Calculated properties

Zn4SeS3 in P-43m / DFT (r2SCAN) / energy of mixing from ZnS and ZnSe in the F-43m structure 8.319 meV/atom
monoclinic SrAl4S7 in C2/c, uniaxial strain ∥ [010]: +1% / DD-RSH-CAM / calculated smallest direct gap 4.738 eV
trigonal Hf2TaC3 in P-3m1 / PET-OMat-S (machine-learned potential) / bulk modulus 255 GPa
Mg2HgZn2O5 in R3m / MACE-MPA-0 (machine-learned potential) / lowest optical phonon at the zone centre (negative if imaginary) 24.04 cm⁻¹